According to r2SCAN, an O atom (bonded to 2 In and 1 Ga; 3.34 Å from the defect) at an O vacancy (charge 0; the missing O was bonded to 3 Ga; nearest metals Ga at 1.5 Å, Ga at 1.6 Å, Ga at 2.6 Å, In at 3.1 Å and Ga at 3.4 Å) in amorphous In-Ga-O with In:Ga = 1:2 (remark: not checked against measurements; a learned potential made the glass; with the core hole its sign may differ) has an initial-state chemical shift of the O 1s binding energy from its mean in the defect-free film of -0.84 eV and a ΔE<sub>B</sub>(O 1s, initial state) with respect to the same site in the defect-free cell of -0.30 eV.
According to r2SCAN, an O atom (bonded to 2 In and 1 Ga; to 1 In, 1 Ga and 2 Zn without the defect; 1.73 Å from the defect) at an O vacancy (charge +2; the missing O was bonded to 3 In and 1 Ga; nearest metals In at 2.0 Å, In at 2.2 Å, Ga at 2.4 Å, In at 2.8 Å and Zn at 3.6 Å) in amorphous InGaZnO4 of low density (4.75 g/cm³) (remark: not checked against measurements; a learned potential made the glass; includes a lasting rearrangement of the glass; without the cell's charged background, about 0.2 eV higher per unit of positive charge; with the core hole its sign may differ) has an initial-state chemical shift of the O 1s binding energy from its mean in the defect-free film of -0.02 eV and a ΔE<sub>B</sub>(O 1s, initial state) with respect to the same site in the defect-free cell of -0.26 eV.
At the r2SCAN level, an O atom (bonded to 3 In and 1 Zn; 2.66 Å from the defect) at an O vacancy holding one H (charge +1; as H on metal; the missing O was bonded to 1 Ga and 3 Zn; nearest metals Ga at 1.8 Å, Zn at 2.1 Å, Zn at 2.4 Å, Zn at 2.5 Å and In at 3.2 Å) in amorphous mixed oxide of indium, gallium and zinc in the atomic proportions 3:2:1 (remark: not checked against measurements; a learned potential made the glass; without the cell's charged background, about 0.2 eV higher per unit of positive charge; with the core hole its sign may differ) shows an initial-state chemical shift of the O 1s binding energy from its mean in the defect-free film of -0.06 eV and a ΔE<sub>B</sub>(O 1s, initial state) with respect to the same site in the defect-free cell of 0.16 eV.
At the r2SCAN level, an O atom (bonded to 2 In and 1 Zn; to 3 In and 1 Zn without the defect; 3.90 Å from the defect) at an O vacancy holding one H (charge +1; as H on metal; the missing O was bonded to 3 In and 1 Zn; nearest metals In at 2.2 Å, In at 2.3 Å, Zn at 2.7 Å, In at 2.7 Å and Zn at 3.6 Å) in amorphous mixed oxide of indium, gallium and zinc in the atomic proportions 10:1:1 (remark: not checked against measurements; a learned potential made the glass; without the cell's charged background, about 0.2 eV higher per unit of positive charge; with the core hole its sign may differ) shows an initial-state chemical shift of the O 1s binding energy from its mean in the defect-free film of -0.16 eV and a ΔE<sub>B</sub>(O 1s, initial state) with respect to the same site in the defect-free cell of -0.29 eV.
According to r2SCAN, an O atom (bonded to 4 In; 3.35 Å from the defect) at interstitial H (charge -1; as a hydroxyl; nearest metals In at 2.3 Å, In at 2.7 Å, In at 2.7 Å, In at 2.8 Å and In at 3.1 Å) in amorphous form of In<sub>2</sub>O<sub>3</sub> (remark: not checked against measurements; a learned potential made the glass; it may ionize in a larger cell; metals trap two of the electrons, and in HSE06 such forms are almost never as stable as charge +1; includes a lasting rearrangement of the glass; without the cell's charged background, about 0.2 eV higher per unit of positive charge; with the core hole its sign may differ) has an initial-state chemical shift of the O 1s binding energy from its mean in the defect-free film of 0.13 eV and a ΔE<sub>B</sub>(O 1s, initial state) with respect to the same site in the defect-free cell of -0.09 eV.
According to r2SCAN, an O atom (bonded to 1 Ga and 3 Zn; 2.86 Å from the defect) at an O vacancy with one H 3.9 Å away (charge -1; as H on metal; the missing O was bonded to 1 Ga and 3 Zn; the metals nearest to the vacant site are Zn at 1.5 Å, Zn at 1.6 Å, Zn at 1.8 Å, Zn at 2.0 Å and Zn at 3.3 Å) in amorphous Ga-Zn oxide (Ga:Zn = 1:2) (remark: not checked against measurements; a learned potential made the glass; metals trap two of the electrons, and in HSE06 such forms are almost never as stable as charge +1; without the cell's charged background, about 0.2 eV higher per unit of positive charge; with the core hole its sign may differ) has an initial-state chemical shift of the O 1s binding energy from its mean in the defect-free film of 0.29 eV and a ΔE<sub>B</sub>(O 1s, initial state) with respect to the same site in the defect-free cell of -0.04 eV.
According to r2SCAN, an O atom (bonded to 4 In; 3.11 Å from the defect) at interstitial H (charge -1; as a hydroxyl; nearest metals In at 2.5 Å, In at 2.5 Å, In at 2.6 Å, In at 2.9 Å and In at 2.9 Å) in amorphous In-Zn-O with In:Zn = 5:1 (remark: not checked against measurements; a learned potential made the glass; the structure isn't a minimum in HSE06; it may ionize in a larger cell; metals trap two of the electrons, and in HSE06 such forms are almost never as stable as charge +1; includes a lasting rearrangement of the glass; without the cell's charged background, about 0.2 eV higher per unit of positive charge; with the core hole its sign may differ) has an initial-state chemical shift of the O 1s binding energy from its mean in the defect-free film of 0.45 eV and a ΔE<sub>B</sub>(O 1s, initial state) with respect to the same site in the defect-free cell of -0.03 eV.
At the r2SCAN level, an O atom (bonded to 2 Ga and 1 Zn; 3.57 Å from the defect) at interstitial H (charge -1; as a hydroxyl; nearest metals Ga at 2.4 Å, Zn at 2.7 Å, Ga at 2.8 Å, Ga at 3.0 Å and Ga at 3.0 Å) in amorphous Ga-Zn-O with Ga:Zn = 2:1 (remark: not checked against measurements; a learned potential made the glass; metals trap two of the electrons; without the cell's charged background, about 0.2 eV higher per unit of positive charge; with the core hole its sign may differ) shows an initial-state chemical shift of the O 1s binding energy from its mean in the defect-free film of -0.17 eV and a ΔE<sub>B</sub>(O 1s, initial state) with respect to the same site in the defect-free cell of -0.33 eV.
According to r2SCAN, an O atom (neighbours Ga at 1.90 Å (which has 5 O), In at 2.01 Å (4 O), In at 2.03 Å (5 O); 2.67 Å from the defect) at an O vacancy (charge 0; the missing O was bonded to 4 In; nearest metals In at 1.9 Å, In at 2.3 Å, In at 2.6 Å, In at 2.6 Å and In at 2.8 Å) in amorphous mixed oxide of indium, gallium and zinc in the atomic proportions 3:1:1 (remark: not checked against measurements; a learned potential made the glass; it may ionize in a larger cell; with the core hole its sign may differ) has an initial-state chemical shift of the O 1s binding energy from its mean in the defect-free film of 0.00 eV and a ΔE<sub>B</sub>(O 1s, initial state) with respect to the same site in the defect-free cell of 0.27 eV.
According to r2SCAN, an O atom (bonded to 2 In and 1 Zn; 3.81 Å from the defect) at interstitial H (charge -1; as H on metal; nearest metals In at 2.0 Å, In at 2.0 Å, Ga at 2.6 Å, Zn at 3.2 Å and In at 3.3 Å) in amorphous mixed oxide of indium, gallium and zinc in the atomic proportions 2:3:1 (remark: not checked against measurements; a learned potential made the glass; usually not the lowest form at this charge; without the cell's charged background, about 0.2 eV higher per unit of positive charge; with the core hole its sign may differ) has an initial-state chemical shift of the O 1s binding energy from its mean in the defect-free film of -0.20 eV and a ΔE<sub>B</sub>(O 1s, initial state) with respect to the same site in the defect-free cell of 0.17 eV.
At the r2SCAN level, an O atom (bonded to 3 Ga; 3.46 Å from the defect) at interstitial H (charge +1; as a hydroxyl; nearest metals Ga at 2.4 Å, Ga at 2.5 Å, Ga at 3.0 Å, Ga at 3.1 Å and Ga at 3.2 Å) in amorphous form of Ga<sub>2</sub>O<sub>3</sub> (remark: not checked against measurements; a learned potential made the glass; without the cell's charged background, about 0.2 eV higher per unit of positive charge; with the core hole its sign may differ) shows an initial-state chemical shift of the O 1s binding energy from its mean in the defect-free film of -0.11 eV and a ΔE<sub>B</sub>(O 1s, initial state) with respect to the same site in the defect-free cell of 0.11 eV.
According to r2SCAN, an O atom (bonded to 1 In and 2 Ga; 3.20 Å from the defect) at an O vacancy holding one H (charge +1; as H on metal; the missing O was bonded to 1 In and 2 Ga; nearest metals Ga at 1.6 Å, Ga at 2.0 Å, In at 2.5 Å, Ga at 3.3 Å and Ga at 3.6 Å) in amorphous In-Ga-O with In:Ga = 1:5 (remark: not checked against measurements; a learned potential made the glass; without the cell's charged background, about 0.2 eV higher per unit of positive charge; with the core hole its sign may differ) has an initial-state chemical shift of the O 1s binding energy from its mean in the defect-free film of 0.10 eV and a ΔE<sub>B</sub>(O 1s, initial state) with respect to the same site in the defect-free cell of 0.03 eV.
At the r2SCAN level, an O atom (bonded to 3 In and 1 Ga; to 2 In and 1 Ga without the defect; 2.82 Å from the defect) at an O vacancy holding one H (charge +1; as H on metal; the missing O was bonded to 2 In and 2 Ga; nearest metals In at 1.9 Å, Ga at 2.0 Å, In at 2.1 Å, Ga at 2.9 Å and Ga at 3.6 Å) in amorphous In-Ga oxide (In:Ga = 2:1) (remark: not checked against measurements; a learned potential made the glass; includes a lasting rearrangement of the glass; without the cell's charged background, about 0.2 eV higher per unit of positive charge; with the core hole its sign may differ) shows an initial-state chemical shift of the O 1s binding energy from its mean in the defect-free film of -0.12 eV and a ΔE<sub>B</sub>(O 1s, initial state) with respect to the same site in the defect-free cell of 0.07 eV.
At the r2SCAN level, an O atom (bonded to 3 Ga; 3.04 Å from the defect) at an O vacancy (charge 0; the missing O was bonded to 2 Ga and 1 Zn; nearest metals Ga at 1.5 Å, Ga at 1.5 Å, Zn at 2.0 Å, Ga at 2.9 Å and Zn at 3.5 Å) in amorphous mixed oxide of indium, gallium and zinc in the atomic proportions 1:3:2 (remark: not checked against measurements; a learned potential made the glass; with the core hole its sign may differ) shows an initial-state chemical shift of the O 1s binding energy from its mean in the defect-free film of 0.53 eV and a ΔE<sub>B</sub>(O 1s, initial state) with respect to the same site in the defect-free cell of -0.09 eV.
At the r2SCAN level, an O atom (bonded to 2 In and 1 Zn; 2.66 Å from the defect) at an O vacancy (charge +2; the missing O was bonded to 2 In and 2 Zn; nearest metals Zn at 2.1 Å, In at 2.2 Å, In at 2.6 Å, Zn at 2.8 Å and Zn at 3.1 Å) in amorphous In-Ga-Zn oxide (In:Ga:Zn = 5:1:6) (remark: not checked against measurements; a learned potential made the glass; without the cell's charged background, about 0.2 eV higher per unit of positive charge; with the core hole its sign may differ) shows an initial-state chemical shift of the O 1s binding energy from its mean in the defect-free film of 0.12 eV and a ΔE<sub>B</sub>(O 1s, initial state) with respect to the same site in the defect-free cell of 0.49 eV.
According to r2SCAN, interstitial H (charge +1) in amorphous In-Ga-Zn oxide (In:Ga:Zn = 1:1:4) (remark: not checked against measurements; a learned potential made the glass; without the cell's charged background, about 0.2 eV higher per unit of positive charge; with the core hole its sign may differ; most sites include a lasting rearrangement of the glass) has an average over 23 defect sites of the mean initial-state O 1s core-level binding-energy shift of non-hydroxyl O atoms within 4 Å of the defect, relative to the same atoms without the defect of 0.07 eV, a lowest of 23 per-site averages of the initial-state O 1s XPS binding energy shift for non-hydroxyl oxygen within 4 Å of the defect, with respect to the same atoms in its absence of -0.04 eV and an initial-state O 1s binding energy shift (averaged over non-hydroxyl O within 4 Å of the defect, relative to the same atoms in the defect-free structure, maximum of 23 sites) of 0.16 eV.